Calculated properties

r²SCAN gives a sheet of MnMgSSe (on the lattice of MnFeSSe) a magnetization M of 1.24 μB/atom. r²SCAN predicts that Na2V9O19 (C2/m) has a magnetization M of 0.30 μB/atom. GGA-PBEsol predicts that MgCuZn2O4 (Cm) has a magnetization M of 0.12 μB/atom. GGA-PBEsol gives ordered CrSe0.5Te0.5 (Pmn21) a magnetization M of 0.00 μB/atom.